Calculated properties

1. neutral K atom interacting with a neutral Br atom in vacuum, lowest-energy state found, with respect to the isolated atoms: scalar-relativistic PBE0 (remark: not checked against measurements) V(r = 1.1 Å) 85.75 eV, V(r = 1.2 Å) 58.11 eV, V(r = 1.3 Å) 40.37 eV, V(r = 1.4 Å) 28.74 eV, V(r = 1.5 Å) 20.36 eV, V(r = 1.6 Å) 13.83 eV
2. neutral Rb atom interacting with a neutral Re atom in vacuum, lowest-energy state found, with respect to the isolated atoms: scalar-relativistic ωB97M-V (remark: not checked against measurements; lacks spin-orbit coupling, which matters here) V(r = 1.1 Å) 146.8 eV, V(r = 1.2 Å) 95.35 eV, V(r = 1.3 Å) 62.92 eV, V(r = 1.4 Å) 42.08 eV, V(r = 1.5 Å) 28.10 eV, V(r = 1.6 Å) 18.66 eV
3. an isolated pair of neutral Cl and Rh atoms, lowest electronic state found, relative to the separate atoms: scalar-relativistic MP2 (remark: not checked against measurements) V(r = 0.3 Å) 5437.3 eV, V(r = 0.35 Å) 3776.7 eV, V(r = 0.4 Å) 2628.6 eV, V(r = 0.45 Å) 1879.5 eV, V(r = 0.5 Å) 1381.7 eV, V(r = 0.6 Å) 794.0 eV
4. an isolated pair of neutral Li and Cs atoms, lowest electronic state found, relative to the separate atoms: scalar-relativistic LDA (remark: not checked against measurements) V(r = 0.1 Å) 10927.7 eV, V(r = 0.125 Å) 7563.9 eV, V(r = 0.15 Å) 5536.0 eV, V(r = 0.2 Å) 3277.3 eV, V(r = 0.25 Å) 2074.5 eV, V(r = 0.3 Å) 1377.7 eV
5. neutral O atom interacting with a neutral Au atom in vacuum, lowest-energy state found, with respect to the isolated atoms: scalar-relativistic CCSD(T) (remark: not checked against measurements) V(r = 0.2 Å) 9863.8 eV, V(r = 0.25 Å) 6106.2 eV, V(r = 0.3 Å) 3951.8 eV, V(r = 0.35 Å) 2644.6 eV, V(r = 0.4 Å) 1839.6 eV, V(r = 0.45 Å) 1319.9 eV
6. an isolated pair of neutral S and Br atoms, lowest electronic state found, relative to the separate atoms: scalar-relativistic ωB97M-V (remark: not checked against measurements) V(r = 0.5 Å) 1124.1 eV, V(r = 0.6 Å) 624.1 eV, V(r = 0.7 Å) 373.9 eV, V(r = 0.8 Å) 240.0 eV, V(r = 0.9 Å) 159.2 eV, V(r = 1 Å) 106.0 eV
7. neutral Cd atom interacting with a neutral Ta atom in vacuum, lowest-energy state found, with respect to the isolated atoms: scalar-relativistic LDA (remark: not checked against measurements; lacks spin-orbit coupling, which matters here) V(r = 1.8 Å) 8.245 eV, V(r = 2 Å) 3.181 eV, V(r = 2.2 Å) 0.851 eV, V(r = 2.4 Å) -0.239 eV, V(r = 2.6 Å) -0.670 eV, V(r = 2.8 Å) -0.769 eV
8. neutral Os atom interacting with a neutral Pb atom in vacuum, lowest-energy state found, with respect to the isolated atoms: scalar-relativistic Hartree-Fock (remark: not checked against measurements; lacks spin-orbit coupling, which matters here) V(r = 1.2 Å) 157.0 eV, V(r = 1.3 Å) 104.6 eV, V(r = 1.4 Å) 70.28 eV, V(r = 1.5 Å) 47.68 eV, V(r = 1.6 Å) 31.90 eV, V(r = 1.8 Å) 14.08 eV
9. neutral Cl atom interacting with a neutral Kr atom in vacuum, lowest-energy state found, with respect to the isolated atoms: scalar-relativistic MP2 (remark: not checked against measurements) V(r = 0.4 Å) 2239.5 eV, V(r = 0.45 Å) 1649.4 eV, V(r = 0.5 Å) 1204.7 eV, V(r = 0.6 Å) 678.7 eV, V(r = 0.7 Å) 419.8 eV, V(r = 0.8 Å) 276.4 eV
10. neutral Ni atom interacting with a neutral Hf atom in vacuum, lowest-energy state found, with respect to the isolated atoms: scalar-relativistic MP2 (remark: not checked against measurements; less sure, as one determinant describes the pair poorly) V(r = 0.9 Å) 217.3 eV
11. Ba + Ba system (two neutral atoms in free space), lowest-energy state found, with respect to the isolated atoms: scalar-relativistic PBE0 (remark: not checked against measurements) V(r = 1.4 Å) 93.97 eV, V(r = 1.5 Å) 68.26 eV, V(r = 1.6 Å) 48.84 eV, V(r = 1.8 Å) 25.39 eV, V(r = 2 Å) 12.97 eV, V(r = 2.2 Å) 6.450 eV
12. neutral Ga atom interacting with a neutral Au atom in vacuum, lowest-energy state found, with respect to the isolated atoms: scalar-relativistic LDA (remark: not checked against measurements) V(r = 0.8 Å) 501.4 eV, V(r = 0.9 Å) 307.4 eV, V(r = 1 Å) 192.5 eV, V(r = 1.1 Å) 121.1 eV, V(r = 1.2 Å) 75.22 eV, V(r = 1.3 Å) 45.96 eV
13. neutral Ar atom interacting with a neutral Pb atom in vacuum, lowest-energy state found, with respect to the isolated atoms: scalar-relativistic Hartree-Fock (remark: not checked against measurements) V(r = 0.7 Å) 718.2 eV, V(r = 0.8 Å) 439.7 eV, V(r = 0.9 Å) 280.5 eV
14. neutral Ge atom interacting with a neutral Nb atom in vacuum, lowest-energy state found, with respect to the isolated atoms: scalar-relativistic PBE0 (remark: not checked against measurements) V(r = 1.3 Å) 40.27 eV, V(r = 1.4 Å) 25.52 eV, V(r = 1.5 Å) 15.85 eV, V(r = 1.6 Å) 9.403 eV, V(r = 1.8 Å) 1.940 eV, V(r = 2 Å) -1.102 eV
15. neutral Tc atom interacting with a neutral Te atom in vacuum, lowest-energy state found, with respect to the isolated atoms: scalar-relativistic r²SCAN (remark: not checked against measurements; r2SCAN's free Tc atom has a configuration that isn't the lowest in CCSD(T)) V(r = 1.1 Å) 170.3 eV, V(r = 1.2 Å) 112.7 eV, V(r = 1.3 Å) 74.54 eV, V(r = 1.4 Å) 48.75 eV, V(r = 1.5 Å) 31.37 eV, V(r = 1.6 Å) 19.29 eV
16. neutral Li atom interacting with a neutral Ar atom in vacuum, lowest-energy state found, with respect to the isolated atoms: scalar-relativistic PBE0 (remark: not checked against measurements) V(r = 0.25 Å) 909.5 eV, V(r = 0.3 Å) 631.9 eV, V(r = 0.35 Å) 448.6 eV, V(r = 0.4 Å) 324.7 eV, V(r = 0.45 Å) 239.8 eV, V(r = 0.5 Å) 181.2 eV